Calculated properties

GGA-PBE predicts that pyrite-type NiAs2 [Pa-3] has a formation energy of -0.21 eV per atom. r²SCAN predicts that Ca4AsBiO [I4mm] has a mean electron effective mass of 0.27 electron masses. GGA-PBEsol predicts that La2CoNi7Zn2 [P-6m2] (+2% (0001) biaxial strain) has a net magnetic moment of 0.15 μB per atom. r²SCAN gives LaNi2GaSi [I4mm] a density of states within about 0.2 eV of the Fermi level of 0.864 states/eV per atom. MACE-MPA-0 (machine-learned potential) predicts that BeCrN2 [P6_3/mmc] has a shear modulus (Hill average) of 98.33 GPa, a Young's modulus (Hill average) of 263.9 GPa, an elastic constant C11 of 441.5 GPa, an elastic constant C12 of 269.9 GPa, an elastic constant C13 of 126.2 GPa and an elastic constant C33 of 579.1 GPa. PET-OMat-S (machine-learned potential) predicts that MnPtNi2 [Pmmm] (remark: without LO-TO splitting) has a highest zone-center phonon frequency of 241 cm⁻¹. LAK predicts that Ni4N [P-43m] has a density of states within about 0.2 eV of the Fermi level of 0.829 states/eV per atom. PET-OMat-S (machine-learned potential) gives AlNbO2Se2 [Cmmm] a lowest optical phonon at the zone centre (negative if imaginary) of 34.79 cm⁻¹.